Calculated properties

PBE gives Zr2TiNiSi4 (Pm) a formation energy from the elements of -0.6 eV/atom. rev-vdW-DF2 predicts that Ge2Ga2O5 (P-3m1) has a formation energy from the elements of -1.3 eV/atom. RPBE predicts that In2 N1 P1 (P3m1, trigonal) (remark: doubtful: it includes the strain energy of another functional's geometry) has a formation energy from the elements of 0.2 eV/atom. SCAN gives Hf4PtZn (C2/m) (remark: doubtful: it includes the strain energy of another functional's geometry) a formation energy from the elements of -0.6 eV/atom. BLYP predicts that TiSiC2 (R3m) has a formation energy from the elements of -0.2 eV/atom. PBE+U gives Na3V3RhO8 (C2/m) a formation energy from the elements of -2.1 eV/atom. LDA gives C3 Ge1 Si3 Sn1 (P3m1, trigonal) a formation energy from the elements of 0.4 eV/atom. PBEsol gives Ti3MoCN3 (Amm2) a formation energy from the elements of -1.4 eV/atom.